DFT results

Formula; Symmetry; Theory; Result
orthorhombic Cs2TlP; #44; HSE06 hybrid DFT; "theoretical minimum direct band gap 1.07 eV; theoretical SOC-corrected band gap 0.90 eV; theoretical direct band gap with SOC 1.09 eV"
ZnPuF6; Fm-3m; r2SCAN meta-GGA; "theoretical minimum direct band gap 1.06 eV; theoretical SOC-corrected band gap 1.27 eV"
monoclinic C14H10O4; #13; HSE06 hybrid DFT; "theoretical minimum direct band gap 3.70 eV; theoretical SOC-corrected band gap 3.25 eV"
trigonal CeThN3H; #156; HSE06 hybrid DFT; "theoretical minimum direct band gap 2.42 eV; theoretical SOC-corrected band gap 2.18 eV; theoretical direct band gap with SOC 2.31 eV"